compound; case; method; remark; result
amorphous In-Ga mixed oxide with a molar In-to-Ga ratio of 1:2; "H atom (neighbours Ga at 1.74 Å (which has 4 O), In at 1.95 Å (5 O), In at 2.45 Å (5 O); nearest O at 2.33 and 2.41 Å) at interstitial H (charge -1; as H on metal; nearest metals Ga at 1.7 Å, In at 1.9 Å, In at 2.4 Å, Ga at 2.9 Å and Ga at 3.4 Å)"; LAK on r2SCAN geometries; "such values missed their lab check, which had only other elements; a learned potential made the glass; usually not the lowest form at this charge"; "quadrupole coupling C_Q of ²H -0.041 MHz; field-gradient asymmetry η 0.55"
the reaction IrCp(CO)2* → IrCp(CO)* + CO* on Ir(111) precovered with 1.2 (Cp) per nm²; 1.61 nm² cell; harmonic transition-state theory on rev-vdW-DF2; "this method missed its lab check on clean surfaces' barriers; may be too fast, as any rise to the separated fragments isn't counted"; log10 of the reaction probability per collision from the gas (300 °C, if the layer doesn't block it) 0.0